r²SCAN molecular dynamics predicts that the recoil ejection of HfBr from the surface of surface of amorphous HfO2, initially bare, where 2.5 O per nm² are each replaced by 2 Br (outward-normal kick to the whole HfBr group incl. shared ligands, 3 Hf-O, 3 Hf-Br and 1 Br-Hf bonds to the surface, Hf 1.62 Å below the highest atom, 1.19 nm² cell, 0 K, one trajectory, 20.29 eV recoil, departing fragment = kicked atoms plus ligands that stayed on them, minus any that broke away) (remark: a learned potential made the glass) has a rise of the departing fragment (at 14.57 fs) of 0.55 Å, a rise of the departing fragment (at 29.11 fs) of 1.06 Å, a rise of the departing fragment (at 44.16 fs) of 1.53 Å, a rise of the departing fragment (at 62.25 fs) of 2.04 Å, a rise of the departing fragment (at 80.79 fs) of 2.51 Å and a rise of the departing fragment (at 104.98 fs) of 3.04 Å.